Simulation summary

(105)-oriented C11b NbSi2 surface | DFT (r2SCAN) | work function φ 4.35 eV; vs expt.: NbSi2 (P6222): work function 4.18 eV (298 K)
NiSiSb (space group P21/c) | DFT (r2SCAN) | formation energy from the elements -0.14 eV/atom
PdAs2S4 (space group C2/m) | r2SCAN+rVV10 | volume per atom 24.0 Å³ per atom
orthorhombic Cu3MgGe4O12 (space group Pmma) | r2SCAN+U | incompressibility 55 GPa